Computed values

Formula & Symmetry & Case & Functional & Remark & Result \\
\hline
V_O near an interface of Hf₀.₅Zr₀.₅O₂/SiO₂/Si(001) & - & 2.6 Å into the amorphous SiO2 from interface 3, the second interface of SiO2 with Hf0.5Zr0.5O2, at a site bonded to 1 Hf + 1 Si & TASK & one site in one model; shallow levels aren't counted & stable charge with the Fermi level at the VBM of Si 2 e; stable charge with the Fermi level at the CBM of Si 0.00 e \\
α-quartz SiO2 & P3221 & N on O's site next to interstitial Cu, charge +2, spin 1, about C1 symmetry, nucleus: Cu with 1 N at 1.85 Å and 2 O at 1.91 to 2.21 Å, part of the defect, 1.85 Å from the atom with the most spin & DD-PBE0 on HSE06 geometries & not checked against measurements & quadrupole coupling eQVzz/h of ⁶³Cu -63.6 MHz \\
Pt(111) with a terrace Br coverage of 0.9 nm⁻² & - & etch step *Pt + *Br → PtBr(g) (the Pt is an adatom, and takes Br from the terrace), A = 1.07 nm² per surface cell & r²SCAN+rVV10 & another form of the site takes a further ligand with no barrier; its electronic state is in doubt; the saddle may be that of another motion & zero-point correction to the activation barrier -0.01 eV \\
amorphous SnO2 & - & - & r2SCAN & a learned potential made the glass; not checked against measurements & mean Bader charge of Sn 2.56 e; mean Bader charge of O -1.28 e \\
the transition state of the gas-phase reaction MoOCl4 + cyclo[CH2SiH2CH2SiH2] → MoO(CH2SiH2CH2SiH2Cl)Cl3 & - & singlet path; second reactant: a molecular model of a carbosilane ring of two Si; surface modeled: a low-k organosilicate & ωB97X-V & - & Si-Cl distance (forming bond) 2.56 Å; Si-Cl Mayer bond order (forming bond) 0.42 \\
amorphous In-Ga-Zn oxide (In:Ga:Zn = 2:1:1) & - & O atom (bonded to 2 In, 1 Ga and 1 Zn at 1.88 to 2.40 Å), defect-free, quenched sample 1 & LAK on r²SCAN geometries & such values missed their lab check; a learned potential made the glass & quadrupole coupling C_Q of ¹⁷O 3.27 MHz \\
fluorinated β-Ga2O3(010), with 11.6 F per nm² & - & reaction Ga(Me2amd)* + 2 F* → Ga vacancy + GaF2(Me2amd)(g) (Me2amd = N,N'-dimethylacetamidinate) at a top Ga atom (originally bonded to 3 F and 2 O), 1.37 nm² cell & HSE06-D3(BJ)//r²SCAN+rVV10 & not checked against measurements; the surface is metastable, as it has a lower form & desorption energy of the etch product 5.02 eV \\
a-InGaZnO₄ model prepared by cooling at 270 K/ps & - & O atom (bonded to 1 In, 1 Ga and 1 Zn; 2.25 Å from the defect) at interstitial H (charge +1; as a hydroxyl; nearest metals In at 2.5 Å, Zn at 2.5 Å, Zn at 2.7 Å, Zn at 2.7 Å and In at 2.7 Å) & r2SCAN & not checked against measurements; a learned potential made the glass; without the cell's charged background, about 0.2 eV higher per unit of positive charge; with the core hole its sign may differ & initial-state O 1s binding-energy shift (relative to its element's mean in the defect-free film) -0.40 eV; initial-state O 1s binding-energy shift (relative to the same atom without the defect) 0.01 eV \\
CoBr₂⁻(g) → CoBr(g) + Br⁻(g) & - & - & ωB97M-V//ωB97X-D3(BJ) & not checked against measurements & dissociation energy at 0 K 2.89 eV \\
gaseous CoOBr2 & - & name: dibromooxocobalt & r²SCAN-D4//ωB97X-D3(BJ) & not checked against measurements & vertical ionization energy 10.26 eV; adiabatic ionization energy (the cation is rearranged) 9.99 eV; vertical electron affinity 3.32 eV \\
ionization of [Ga(CH₃N₅)(OH)(H₂O)₄]²⁺ in water to H⁺ and the conjugate base [Ga(CH₃N₅)(OH)₂(H₂O)₃]⁺ & - & ligand, in any protonation state: 5-aminotetrazolate & ωB97M-V/SMD//B3LYP-D4 with 12 explicit outer waters & this method missed its lab check; the method's mean absolute error on like measurements is 1.6 log units & pKa at 25 °C 4.9; standard Gibbs energy of reaction at 25 °C 28.2 kJ/mol \\
monoclinic zirconium oxide & - & interstitial Ni & HSE06 & a lower state may be missing; this method missed its lab check on levels & emission width at 300 K (hole capture at charge +1) 0.75 eV \\
H adatom on Ir(111) precovered with 6.8 I atoms per nm² & - & lateral cell area: 1.03 nm² & rev-vdW-DF2 & - & net Bader charge on the adsorbate -0.06 e; work function change on adsorption 0.02 eV; highest harmonic wavenumber of the adsorbate 1441 cm-1 \\
SiBrI₃(ads) → SiBrI₂(ads) + I(ads) on Si-terminated NbSi₂(101̄2) & - & - & harmonic transition-state theory on RPBE//rev-vdW-DF2 & it probably has a faster way to split; the reactant is unbound in this method, so this means little & log10 of the forward rate constant in s⁻¹ (200 °C) 12.1; log10 of the forward rate constant in s⁻¹ (300 °C) 12.1; log10 of the forward rate constant in s⁻¹ (400 °C) 12.2 \\
appearance of F⁺ from gaseous MoF₂(OH) under electron impact (co-products: MoF(OH) + 2 e⁻) & - & - & ωB97M-V//ωB97X-D3(BJ) & not checked against measurements & thermochemical threshold energy at 0 K 22.94 eV \\
2H-tungsten(IV) selenide & - & vacancy on the Se sublattice adjacent to P on the Se site, 2H polytype, at the measured lattice, charge -1, atom: W with 1 P at 2.42 Å and 4 Se at 2.51 to 2.53 Å, 2.4 Å from the defect & r²SCAN ΔSCF & such values missed their lab check, which had only other elements & core-level W 4f binding-energy shift (relative to the perfect crystal) -0.57 eV; initial-state part of the W 4f shift (relative to the perfect crystal) -0.56 eV; final-state (screening) part of the W 4f shift (relative to the perfect crystal) -0.01 eV \\
S substituting for Si at the coincidence interface of Si-terminated CoSi2(111) with Ti(0001) & - & one solute atom per 0.86 nm², matched at 7:12 surface cells, rotated by 10.9°, Ti strained by -2.2% and -2.2% & PBEsol & the same calculation in r2SCAN missed its lab check; an idealized interface, with no sites tried inside the Ti; the partner has distorted; the fracture surfaces are metastable; the interface was relaxed in a higher electronic state; the conductor would break within itself first & Rice-Wang change in the work of separation per solute atom (negative if embrittling) (solute on the Ti fracture surface) -1.05 eV \\
CH₃C(CH₃)NC* on Ni/Si-terminated NiSi(111) with Si* preadsorbed at 13.0 nm⁻² & - & lateral cell area: 1.16 nm² & optB88-vdW//rev-vdW-DF2 & the same calculation in rev-vdW-DF2 missed its lab check on clean surfaces & formation energy (against CH4(g), NH3(g) and H2(g)) 4.21 eV; change in adsorption energy from the clean surface (positive if weaker) 0.63 eV \\
tetragonal (P42/nmc) ZrO2 with Sc on 6.25% of the cation sites and compensating vacancies on 1.56% of the O sites & - & clamped to the polar phase's (111) plane at +1% biaxial strain, in its own lowest orientation, one quasi-random Zr30Sc2O63 cell & LDA & not checked against measurements & shortest edge of the pseudocubic cell 5.049 Å; middle edge of the pseudocubic cell 5.053 Å; longest edge of the pseudocubic cell 5.130 Å \\
BH₂OC(CH₃)(CHC(CH₃)(O))* → acac* + BH₂* on Rh(211) & - & acac: acetylacetonate & harmonic transition-state theory on rev-vdW-DF2 & this method missed its lab check on barriers & log10 of the forward rate constant in s⁻¹ (200 °C) 4.7; log10 of the forward rate constant in s⁻¹ (300 °C) 6.2; log10 of the forward rate constant in s⁻¹ (400 °C) 7.3; log10 of the backward rate constant in s⁻¹ (300 °C, per site at unit coverages) 5.0; log10 of the reaction probability per collision from the gas (300 °C) 0.0 \\
NiAl & Pm-3m & Ga migration by the vacancy mechanism, on Al's site, paired with a vacancy of Al & RPBE on r²SCAN geometries & the same calculation in r2SCAN missed its lab check; an upper bound & activation energy of diffusion at a fixed vacancy concentration 1.64 eV \\
HfZrO4 & Pc & Fe on Hf's site, polar orthorhombic phase, Hf and Zr in alternate (001) planes, charge +2, spin 2, about C1 symmetry, nucleus: O with 1 Fe at 1.88 Å, 1 Hf at 2.16 Å and 1 Zr at 2.33 Å, 1.88 Å from the atom with the most spin & DD-PBE0 on HSE06 geometries & a lower, rearranged state exists; the ground state is unsure & isotropic ¹⁷O hyperfine coupling a -14.7 MHz; axial ¹⁷O hyperfine coupling b (A∥ = a + 2b) -19.1 MHz; net spin on the atom (in its Voronoi cell) 0.441 electrons \\
amorphous oxide with a metal composition of In:Ga:Zn = 4:2:3 & - & O atom (bonded to 2 In and 1 Ga; 3.75 Å from the defect) at interstitial H (charge -1; as a hydroxyl; nearest metals Zn at 2.3 Å, Ga at 2.5 Å, Zn at 2.6 Å, In at 2.8 Å and Zn at 2.9 Å) & r2SCAN & such values missed their lab check; a learned potential made the glass; it may ionize in a larger cell; metals trap two of the electrons, and in HSE06 such forms are almost never as stable as charge +1; includes a lasting rearrangement of the glass; the sign means little, as η is near 1 & quadrupole coupling C_Q of ¹⁷O -4.41 MHz; field-gradient asymmetry η 0.97 \\
α-Al2O3 & R-3c & C on Al's site next to C on Al's site, charge +2, Ci symmetry, local vibrational mode: the highest of 6, shared by the defect's C and C & PBEsol at r²SCAN's lattice & its lab check passed, but had no case like this & harmonic wavenumber 1484 cm-1 \\